We ran HSE06 on r2SCAN geometries on an O atom (bonded to 1 In, 1 Ga and 1 Zn; 2.47 Å from the defect) at interstitial H (charge -1; as H on metal; nearest metals Zn at 1.7 Å, In at 2.0 Å, Ga at 2.4 Å, Zn at 3.0 Å and Ga at 3.1 Å) in amorphous InGaZnO4 cooled from the melt at 3 K/ps (remark: such values missed their lab check; a learned potential made the glass; usually not the lowest form at this charge) and found that its quadrupole coupling C_Q of ¹⁷O is 5.55 MHz.